DFT results

the ionizing electron collision that splits a free TeS molecule to give S + Te⁺ + 2e was studied in r2SCAN-D4//ωB97X-D3(BJ) (remark: not checked against measurements), where its thermochemical threshold energy at 0 K equals 12.55 eV.